First-principles data

crystal  symmetry  case  method  density of electronic states g(E) within roughly 0.4 eV on either side of the Fermi level [states/eV per atom]
Hf2ZrC3  P-3m1, no. 164  neutral interstitial C (C_i), 24-atom cell  optB88-vdW  0.166
B11 ZrAg  P4/nmm, no. 129  In replacing Ag (InAg), 1 in 16  r2SCAN+SOC  0.508